First-principles data

With TASK on r2SCAN geometries, we obtain for In2O3 (space group Ia-3) with 4.17% of the O atoms replaced by I (1.9×10²¹ cm⁻³) (periodic dopants in charge state q = 0, undoped lattice parameters from r2SCAN, w/o SOC) (remark: not checked against measurements) a ΔE_VBM (doped minus undoped, host cores aligned) of -0.071 eV, a spectral weight retained by the valence band edge of 80 %, a VBM weight on I of 1.8 %, a doping-induced conduction band edge shift (aligned at the host cores) of -0.072 eV, a CBM spectral weight of 91 % and a proportion of the CBM wavefunction residing on I of 2.6 %.

Calculations on an intermediate of the gas-phase ligand exchange Ir(EtCp)(CO)2 + AlH3 → IrH(CO)2 + AlH2(EtCp) (singlet, with both the reactant and the product bonds) with PW6B95-D3(BJ)//ωB97X-D3(BJ) (remark: not checked against measurements) yield a relative enthalpy at 298 K (vs. separated reactants) of -62.5 kJ/mol.

Calculations on the 96 O atoms in amorphous 5:1:3 indium-gallium-zinc oxide (melt-quench model no. 6, without defects) with r2SCAN (remark: not checked against measurements; a learned potential made the glass) yield a mean O 1s core-level binding-energy shift in the initial-state approximation for the 4 sites coordinated by 1 In and 3 Zn, referenced to the mean of all O sites of -0.20 eV.

Calculations on a Si DB backed by three Si atoms near the Si(001)/HfSiO4 interface (0.6 Å into the Si from interface 1, the upper (001) face of Si against HfSiO4, total charge +1, reaction: Si-H + H on an anion → bare Si + H2) with HSE06 (remark: one path at one site in one model; the H2 is bound to the site; the reactants have a lower arrangement; this method missed its lab check) yield an energy of the reaction's starting structure, taking an isolated uncharged dangling bond plus free H2 plus a hole at the silicon valence-band top as zero of -0.67 eV.

Calculations on the reaction AsH3(g) + Cl* → AsH2* + HCl(g) (exchange with a surface group; the molecule's H atom bonds to the surface group's Cl atom, and the rest of the molecule stays on the surface) at a surface Al atom on AlSb (110) surface, otherwise clean (neighbouring Sb capped by H, 1.61 nm² simulation cell) with HSE06-D3(BJ)//r2SCAN+rVV10 (remark: not checked against measurements; a lower path may exist; no saddle was found; the barrier may be largely the molecule's release from another site) yield a barrier height referenced to the adsorbed state of 2.28 eV.

With optB88-vdW//rev-vdW-DF2, we obtain for the reaction Si2H6* → 2 SiH3* on Ni-terminated δ-Ni2Si(100) (axes b < a < c) precovered with 5.7 CO per nm² (supercell area of 1.05 nm²) (remark: the same calculation in rev-vdW-DF2 missed its lab check on clean surfaces' barriers; an adsorbate has partly split; it may split as it lands; the layer rearranges into a higher form than its reference, and a lower one may exist) a barrier height from the adsorbed reactant to the transition state of 0.35 eV.

Calculations on the (Sn_Hf–Sn_Hf) defect complex in monoclinic HfO2 [P21/c] (charge -1, spin 1/2, about C1 symmetry, nucleus: O with 3 Hf at 2.12 to 2.20 Å and 1 Sn at 2.36 Å, 2.36 Å from the atom with the most spin) with HSE06 (remark: this charge is never the stable one) yield a principal component of A(¹⁷O) with the smallest absolute value of -48.1 MHz, a ¹⁷O principal hyperfine coupling constant (middle by magnitude) of -48.3 MHz, an oxygen-17 hyperfine interaction tensor eigenvalue farthest from zero of -74.6 MHz and a core correction A_1c to the ¹⁷O Fermi-contact hyperfine coupling of 6.38 MHz.

Calculations on Al on Ga's site next to Mn on Ga's site in wurtzite GaN [P63mc] (charge +1, spin 3/2, about C1 symmetry, nucleus: Mn with 4 N at 1.87 to 1.93 Å, part of the defect and with the most spin) with r2SCAN on HSE06 geometries (remark: not checked against measurements; the sign means little, as η is near 1) yield a nuclear quadrupole coupling constant of ⁵⁵Mn of 65.7 MHz.

Calculations on interstitial F in luzonite Ga3AlAs4 [P-43m] (an ordered alloy) with HSE06 (remark: a lower state may be missing; this method missed its lab check) yield a highest stable charge state of 1 e and a lowest stable charge state of -1 e.

With DD-PBE0 on HSE06 geometries, we obtain for the (La_Hf–V_O) defect complex in zircon-type HfSiO4 (charge 0, spin 1/2, about Cs symmetry, nucleus: O with 1 Si at 1.61 Å, 1 Hf at 2.16 Å and 1 La at 2.31 Å, 5.65 Å from the atom with the most spin) (remark: this charge is never the stable one) an isotropic hyperfine parameter a for ¹⁷O of -6.50 MHz, an A_dip(¹⁷O) (A∥ = A_iso + 2A_dip) of -0.78 MHz, a ¹⁷O NQCC of -2.87 MHz and a spin density integrated over the atom's Voronoi cell of 0.005 electrons.

Calculations on the Ga_Ge defect in Ge4Se3S [P-1] (chemically ordered alloy, 2i lattice site, coordination shell of 1 S and 2 Se with mean radius 2.53 Å) with r2SCAN+rVV10 yield a Bader charge on Ga for defect charge state q = +1 of 1.06 e, a Bader charge on Ga for defect charge state q = 0 of 0.77 e and a Bader charge on Ga for defect charge state q = -1 of 0.57 e.

With rev-vdW-DF2, we obtain for an ordered monolayer of the silanetriol C6H8O3Si (O-H* + R-Si(OH)3 → O-Si(OH)2R* + H2O, R = phenyl) on hydroxylated rutile SnO2(110), with 4.7 terminal OH and 4.7 bridging OH per nm² (3.11 molecules/nm², 2 per cell) (remark: this kind of calculation missed its lab check; sensitive to the slab's thickness; the silanes aren't cross-linked; includes a rearrangement of the surface) a SAM thickness (uncoated surface's top atom to molecules' top atom, H atoms excluded) of 4.6 Å.